* TiSi2 (Fddd), C54 structure, axes b < a < c, in shear on (001) along [100], other stresses relaxed: r²SCAN G (small strain) 79 GPa
* ZrB2 (P6/mmm), AlB2-type crystal, [1-100] shear loading on (0001), cell otherwise free to relax: r²SCAN G (small strain) 257 GPa
* WSi2 (I4/mmm), C11b phase, pure shear stress on the (110) plane in the [1-11] direction: r²SCAN G (small strain) 206 GPa
* GaAs (F-43m), fully relaxed (001)[110] shear deformation: r²SCAN G (small strain) 59 GPa
* C (Fd-3m), fully relaxed (001)[100] shear deformation: r²SCAN G (small strain) 590 GPa
* CeO2 (Fm-3m), cubic fluorite, shear plane (001), shear direction [110], all other σij = 0: r²SCAN G (small strain) 55 GPa
* Si (Fd-3m), in shear on (110) along [001], other stresses relaxed: r²SCAN G (small strain) 83 GPa
* Ni (Fm-3m), in shear on (111) along [11-2], other stresses relaxed: GGA-PBEsol G (small strain) 84 GPa